Calculated properties

Q: What does r2SCAN give for MoP in P-6m2 (WC-type, (10-10)[-12-10] shear, other stress components relaxed)?
A: The smallest molybdenum–phosphorus separation at maximum stress between atoms that were neighbours at zero strain is 2.4 angstrom and the maximum Mo–P bond length at peak stress (bonds as defined in the unstrained crystal) is 2.52 angstrom.

Q: What does rev-vdW-DF2 give for the reaction [CH3][N]1[SiH2]2[N]([CH3])[C]12[CH3]* → cyclo[C(CH3)N(CH3)SiH2N(CH3)]* on Ni/Si-terminated NiSi(010) (axes b < a < c) (remark: this method missed its lab check; a bond is so stretched that an adsorbate may be little more than its pieces; further bonds break past the saddle)?
A: The E<sub>TS</sub> − E<sub>IS</sub>, with the adsorbed reactant as initial state is 0.45 eV.

Q: What does r2SCAN give for P63mc 4H-SiC with 0.781% substitution of C by Bi (3.8×10²⁰ cm⁻³) (uncharged dopants in a regular array, each on a hexagonal site next to 4 silicon atoms, r2SCAN lattice as before doping, 3m symmetry at the dopant, SOC ignored) (remark: not checked against measurements; another form is close in energy, and other methods may prefer it; its carriers are neither clearly free nor bound)?
A: The doping-induced valence band edge shift (aligned at the host cores) is -0.078 eV, the VBM spectral weight is 82 %, the Bi contribution to the valence band maximum is 1.0 % and the valence band edge spin splitting (minority minus majority) is 0.001 eV.

Q: What does r2SCAN on HSE06 geometries give for a hydrogen–zinc defect pair (H<sub>i</sub>–Zn<sub>Sn</sub>) in rutile SnO<sub>2</sub> (charge 0, spin 1/2, about C1 symmetry, nucleus: Sn with 6 O at 2.01 to 2.15 Å, 2.15 Å from the atom with the most spin)?
A: The net spin within the atom's Voronoi cell is -0.007 electrons.

Task: estimate the RPBE on r2SCAN geometries result for Mg dissolved in ZrB<sub>2</sub> in P6/mmm (chemical potentials bounded by the elemental phases or spontaneous vacancy formation, competing compounds not considered) (remark: not checked against measurements; may not be converged with the cell's size; this route is in doubt).
Answer: activation energy for interstitial diffusion at equilibrium under Zr-rich conditions, referenced to the most stable site 9.78 eV and activation energy for interstitial diffusion at equilibrium under B-rich conditions, referenced to the most stable site 12.77 eV

Task: estimate the DD-RSH-CAM result for zirconium incorporated on the niobium sublattice (Zr<sub>Nb</sub>) in zeta-Nb<sub>2</sub>O<sub>5</sub> (remark: less sure for a partly filled d or f shell; a charge may not be stable; this method missed its lab check).
Answer: (+/0) CTL above the VBM 1.57 eV and (+/0) CTL below the CBM 3.24 eV

Task: estimate the PBEsol on HSE06 geometries result for rhodium incorporated on the zinc sublattice (Rh<sub>Zn</sub>) in zincite (ZnO) (charge +1, spin 1, about C3v symmetry, nucleus: Rh with 5 O at 2.04 to 2.08 Å, part of the defect and with the most spin).
Answer: net spin within the atom's Voronoi cell 1.284 electrons

Task: estimate the LAK ΔSCF on r2SCAN geometries result for the metal atom (of those within 4 Å) whose 1s level changes most at an O vacancy (charge +2) in amorphous Ga2O3 (remark: not checked against measurements; a learned potential made the glass; without the cell's charged background, about 0.2 eV higher per unit of positive charge; some sites aren't minima in HSE06; some sites include a lasting rearrangement of the glass).
Answer: ΔE<sub>B</sub>(Ga 2p) relative to the Ga average in the defect-free film (mean of 39 sites where the atom is Ga) 0.45 eV, minimum Ga 2p core-level shift (CLS) across 39 Ga sites, referenced to the mean Ga binding energy in the defect-free film -0.80 eV, shift in Ga 2p core-electron binding energy (ΔCEBE) from the Ga average of the film without defects, maximum of 39 gallium sites 1.25 eV, avg. ΔBE(Ga 2p) (24 sites bonded to 4 O, vs. mean Ga BE of the defect-free film) 0.55 eV and avg. ΔBE(Ga 2p) (14 sites bonded to 5 O, vs. mean Ga BE of the defect-free film) 0.38 eV

Task: estimate the ωB97M-V/SMD//B3LYP-D4 result for the second intermediate in the aqueous cleavage of the Ge-Si bond of GeH(OH)2-SiH3 (a cluster model of SiGe) by F⁻ with NH4⁺ (3 further explicit waters, etchant at 1 mol/L, its parts already together, associative path; at this point: with the bond broken and a new group on the center).
Answer: q<sub>IAO</sub>(central Ge) 1.54 e, leaving Si atom charge (IAO) -0.27 e and Wiberg bond index (WBI) for the new Ge-F bond 0.58

Task: estimate the r2SCAN result for a Ga atom (bonded to 4 O; 3.29 Å from the defect) at an O vacancy (charge 0; the missing O was bonded to 2 In and 2 Zn; nearest metals Zn at 1.6 Å, In at 1.9 Å, In at 2.4 Å, Zn at 2.6 Å and Ga at 3.3 Å) in amorphous In-Ga-Zn-O (In:Ga:Zn = 1:1:2) (remark: such values missed their lab check; a learned potential made the glass).
Answer: nuclear quadrupole coupling constant C_Q of ⁷¹Ga 11.5 MHz and η<sub>Q</sub> 0.75

Task: estimate the LAK ΔSCF on r2SCAN geometries result for an In atom (with a share of the trapped electrons; neighbours O at 2.21, 2.22, 2.34 and 2.64 Å; nearest metal Ga at 3.09 Å; 1.89 Å from the defect) at an O vacancy (charge 0; the missing O was bonded to 2 In and 1 Zn; nearest metals In at 1.9 Å, Zn at 2.3 Å, Zn at 2.6 Å, In at 2.7 Å and Zn at 3.2 Å) in amorphous In-Ga-Zn-O (In:Ga:Zn = 2:1:2) (remark: not checked against measurements; a learned potential made the glass; it may ionize in a larger cell).
Answer: In 3d core-level shift (CLS) from the mean In binding energy in the pristine film -0.72 eV

Task: estimate the r2SCAN+rVV10//rev-vdW-DF2 result for the elementary step O<sub>2</sub>* → 2O* on Rh(111) in the presence of 9.9 CO* per nm² (slab cell with a surface area of 1.01 nm²) (remark: the same calculation in rev-vdW-DF2 missed its lab check on clean surfaces' barriers; any barrier to entering the layer is left out; the slab's lower magnetic state isn't used).
Answer: transition-state energy referenced to the vapor-phase reactant -0.82 eV

Q: What does PBEsol give for the band of the Ge-H stretch of GeH2 bonded to Ge (one mode per cell) at the reacting site after the step Ge2H6(g) → Ge2H5* + H* (at the two atoms of one dimer (bare Ge and bare Ge)) on silicon (001) (clean, 2x1 reconstruction) (2.4 nm² per periodic cell) (remark: the product may have lower forms)?
A: The mean bond distance of the stretching bonds is 1.550 angstrom.

Q: What does a mean-field microkinetic model on optB88-vdW//rev-vdW-DF2 (worse than guessing on published processes) give for thermal ALD of CoSi2 on Si-terminated CoSi2(111) from CoCp(CO)2, then SiH2Cl2 (doses: 10 Pa for 2 s then 100 Pa for 10 s, with 5 s purges) (remark: this model missed its lab check; growth from the precursor alone may be false; the model has no sink for the precursor's carbon, so any that stays limits growth; some by-products' volatility is assumed; no growth of CoSi2, with solid C favoured; that may be false, as this functional puts deposition too far uphill)?
A: The net Co deposition per ALD cycle at 100 °C is 0.00 atoms/nm² and the net Si deposition per ALD cycle at 100 °C is 0.0059 atoms/nm².

Q: What does r2SCAN+rVV10//rev-vdW-DF2 give for dissociation of adsorbed SiI<sub>3</sub>N(CH<sub>3</sub>)<sub>2</sub> into SiI<sub>2</sub>N(CH<sub>3</sub>)<sub>2</sub>* and I* on Si-terminated Mo<sub>5</sub>Si<sub>3</sub>(110) (remark: not checked against measurements)?
A: The surface reaction energy ΔE, each adsorbate in its own cell is -1.94 eV.

Q: What does r2SCAN-D4//ωB97X-D3(BJ) give for the gas-phase reaction between CrO<sub>2</sub>Cl<sub>2</sub> and NH<sub>3</sub> yielding the addition product CrO(NH<sub>2</sub>)(OH)Cl<sub>2</sub> (remark: not checked against measurements; spin-contaminated; hybrids probably favor this open-shell state too much)?
A: The enthalpy change of the reaction at 298 K is 56.3 kJ/mol.

Task: estimate the r2SCAN on HSE06 geometries result for a scandium–aluminum defect pair (Sc<sub>Hf</sub>–Al<sub>Zr</sub>) in HfZrO<sub>4</sub> in Pc (polar orthorhombic phase, Hf and Zr in alternate (001) planes, charge -1, spin 1/2, about C1 symmetry, nucleus: O with 1 Al at 1.94 Å, 1 Sc at 2.41 Å and 1 Zr at 2.41 Å, with the most spin) (remark: this charge is never the stable one; in a test radical the isotropic part was over 25% off the all-electron value).
Answer: Fermi contact hyperfine coupling a<sub>iso</sub> of ¹⁷O -98.6 MHz and anisotropic part b of the ¹⁷O hyperfine interaction (A∥ = a<sub>iso</sub> + 2b) -120 MHz

Task: estimate the r2SCAN on r2SCAN+rVV10 geometries result for one Cl2 molecule in amorphous GeS2 (at one cell's lowest site, centred 3.49 Å from the nearest atom of the undisturbed glass, closest contact Cl to S 2.54 Å) (remark: not checked against measurements; a learned potential made the glass; for the intact gas, which may also react with the glass).
Answer: gas insertion energy E<sub>ins</sub> (w.r.t. the free gas, negative for binding) -0.37 eV

Task: estimate the rev-vdW-DF2 result for the band of the wag of CH2 bonded to two C (mixed with the wag of CH2 bonded to C and N; 2 modes per cell) at the reacting site after the step O-H* + SiMe3(NC4H8) → O-SiMe2(NC4H8)* + CH4 on amorphous SiO2 with 4.1 OH per nm² (1.5 nm² cell) (remark: not checked against measurements; one small patch, and a learned potential made the glass; the product may have lower forms).
Answer: IR intensity per cell with the field normal to the surface 1.3 km/mol

Q: What does LAK ΔSCF on r2SCAN geometries give for an O atom (neighbours Ga at 1.81 Å (which has 5 O), Ga at 1.83 Å (3 O), In at 2.17 Å (5 O); 3.46 Å from the defect) at an O vacancy holding one H (charge -1; as H on metal; the missing O was bonded to 3 Ga; nearest metals Ga at 1.7 Å, Ga at 2.0 Å, Ga at 2.2 Å, Ga at 3.0 Å and Zn at 3.3 Å) in melt-quenched amorphous InGaZnO<sub>4</sub> (quench rate 3 K/ps) (remark: not checked against measurements; a learned potential made the glass; metals trap two of the electrons, and in HSE06 such forms are almost never as stable as charge +1; without the cell's charged background, about 0.2 eV higher per unit of positive charge)?
A: The O 1s core-level shift (CLS) from the mean O binding energy in the pristine film is -0.17 eV.

Task: estimate the HSE06 result for P substituting for In near the pseudomorphic In<sub>0.5</sub>Ga<sub>0.5</sub>As/InP(001) interface (3.8 Å inside the InP layer from interface no. 1, 4-fold P coordination) (remark: one site in one model; this method missed its lab check).
Answer: isotropic P-31 HFC of the atom with the most spin, q = +1 778.9 MHz

Task: estimate the HSE06 on r2SCAN geometries result for He_i at the Si-terminated core of the 30° Shockley partial of a basal-plane dislocation in SiC in P6<sub>3</sub>mc (4H polytype, Burgers vector 1/3⟨1-100⟩, line along ⟨11-20⟩, glide plane (0001), core structure: glide set, with its core atoms paired along the line, one defect per 12.3 Å of line) (remark: not checked against measurements).
Answer: stable q (core site, E<sub>F</sub> − E<sub>V</sub> = E<sub>g</sub>/2) 0.00 e and equilibrium charge state q in the bulk for E<sub>F</sub> = E<sub>VBM</sub> + E<sub>g</sub>/2 0.00 e

Task: estimate the r2SCAN+rVV10//rev-vdW-DF2 result for N<sub>2</sub>O* decomposition to NO* and N* on the (0001) face of ruthenium carrying 2.5 acetylacetonate groups per square nanometer (1.59 nm² cell, acac: acetylacetonate) (remark: the same calculation in rev-vdW-DF2 missed its lab check on clean surfaces' barriers; the clean surface's value is doubtful; the clean surface's cell may differ in width).
Answer: transition-state energy relative to that on the clean surface, both referenced to the gas phase 0.07 eV

Task: estimate the r2SCAN ΔSCF on r2SCAN+rVV10 geometries result for an O atom (bonded to C; one of 5 alike) of intact adsorbed Mo(CO)6 on clean (111)-oriented Cu<sub>2</sub>O surface (adsorbate coverage of 0.81 per nm²) (remark: not checked against measurements; another termination may be more stable; the surface is metastable, as it has a lower form; partly dissociated, with a bond stretched by over 18%; includes a rearrangement of the slab; a bond of the surface opens; less sure, as electrons probably drifted into a level that the hole pulls down).
Answer: ΔE<sub>B</sub>(O 1s) vs. O bonded to C in gas-phase molybdenum hexacarbonyl -1.44 eV and final-state (screening) part of the O 1s shift (relative to O bonded to C in gaseous hexacarbonylmolybdenum) -1.66 eV

Task: estimate the BEEF-vdW on rev-vdW-DF2 geometries result for an ordered monolayer of the phosphonic acid C18H39O3P (R-PO(OH)2 → RPO3H* + ½ H2, R = octadecyl) on bare WC(0001), ending in W (remark: this kind of calculation missed its lab check).
Answer: most favourable monolayer density in terms of energy per molecule (of 3.42, 3.9 and 4.55) 4.55 molecules/nm²

Task: estimate the PBEsol on HSE06 geometries result for a nitrogen–nitrogen defect pair (N<sub>O</sub>–N<sub>O</sub>) in monoclinic ZrO<sub>2</sub> (charge -1, spin 1/2, on the O site with 4 Zr at a mean 2.21 Å and the O site with 4 Zr at a mean 2.21 Å, about Ci symmetry, nucleus: Zr with 6 O at 2.07 to 2.27 Å and 1 N at 2.27 Å, 2.27 Å from the atom with the most spin, mean of 2 alike) (remark: this charge is never the stable one; the isotropic part lacks core polarization).
Answer: anisotropic component (A∥ − A<sub>iso</sub>)/2 of the ⁹¹Zr hyperfine tensor -3.18 MHz

Task: estimate the transition-state theory with Eckart tunneling on r2SCAN-D4//ωB97X-D3(BJ) result for the gas-phase addition W((CH<sub>3</sub>)<sub>3</sub>CN)2(N(CH<sub>3</sub>)<sub>2</sub>)2 + H<sub>2</sub>O → W((CH<sub>3</sub>)<sub>3</sub>CNH)((CH<sub>3</sub>)<sub>3</sub>CN)(N(CH<sub>3</sub>)<sub>2</sub>)2(OH) (remark: not checked against measurements; may be far slower at low pressure).
Answer: log10 of the high-pressure-limit rate constant (cm³ molecule⁻¹ s⁻¹) at 100 °C -17.9, log10 of the high-pressure-limit rate constant (cm³ molecule⁻¹ s⁻¹) at 200 °C -17.3, log10 of the high-pressure-limit rate constant (cm³ molecule⁻¹ s⁻¹) at 300 °C -16.8 and log10 of the high-pressure-limit rate constant (cm³ molecule⁻¹ s⁻¹) at 400 °C -16.3

Task: estimate the rev-vdW-DF2 result for the band of the O-H stretch of hydrogen-bonded OH bonded to two Al and Hf (the higher in wavenumber of 2 such; one mode per cell) at the reacting site after the step O-H* + Hf(OMe)4 → O-Hf(OMe)3* + MeOH on surface-hydroxylated α-Al<sub>2</sub>O<sub>3</sub>(0001) with bridge-bonded OH at an areal density of 15.3 nm⁻² (1.4 nm² per periodic cell) (remark: not checked against measurements; the product may have lower forms).
Answer: IR intensity per cell with the field normal to the surface 2.0 km/mol

Q: What does r2SCAN give for migration of the antimony interstitial in Ti<sub>2</sub>N in P4<sub>2</sub>/mnm (remark: not checked against measurements)?
A: The energy barrier for migration parallel to [001] is 0.86 eV, the 3D migration barrier is 2.19 eV and the solution energy at the highest saddle point, relative to bulk Sb is 6.73 eV.

Task: estimate the RPBE on rescaled rev-vdW-DF2 geometries result for subsurface interstitial N under the Si/Ti-terminated TiSi(210) surface (axes b < c < a, the most weakly bound atom of an adsorbed layer of 10.3 N atoms/nm² (10 per cell), with the others left on the surface, most stable site 2.15 to 4.3 Å deep) (remark: the same calculation in rev-vdW-DF2 missed its lab check on pure metals; the layer reconstructs the surface, and other reconstructions may be lower; reference state: metastable, as a structure with one of the layer's atoms under the surface lies lower).
Answer: E<sub>rel</sub> with respect to N_ads 0.67 eV

Q: What does DD-RSH-CAM give for zirconium incorporated on the zinc sublattice (Zr<sub>Zn</sub>) in Zn<sub>4</sub>SeS<sub>3</sub> in P-43m (chemically ordered alloy)?
A: The most positive stable charge state is 2 e.

Task: estimate the r2SCAN result for boron incorporated on the aluminum sublattice (B<sub>Al</sub>) in Al<sub>8</sub>SbAs<sub>7</sub> in F-43m (ordered alloy, 16e, local environment 3As+1Sb, average bond 2.49 Å).
Answer: d<sub>NN</sub>(B–As) at q = 0 2.17 angstrom and off-centre displacement of the B atom at charge 0 0.03 angstrom